compound  symmetry  method  remark  elastic constant C11 [GPa]  elastic constant C12 [GPa]  elastic constant C13 [GPa]  elastic constant C33 [GPa]  elastic constant C44 [GPa]
TaWCN  R3m  MACE-MPA-0 (machine-learned potential)  -  300.1  327.3  242.7  439.6  -296.6
scandium oxysulfide  I4/mmm  PBE  doubtful: the cell is unstable against strain in DFT  233.9  59.22  36.29  190.8  -13.91